Calculated properties

| Compound | Space group | Method | Density [g/cm³] | Cohesive energy [eV/atom] | States at Fermi level [per eV per atom] |
|---|---|---|---|---|---|
| orthorhombic BiInNb3 | Cmce, #64 | r2SCAN+rVV10 | 9.14 | 5.15 | 0.553 |
| orthorhombic Cu2Pd2H | Cmce, #64 | r²SCAN | 10.20 | 3.76 | 0.25 |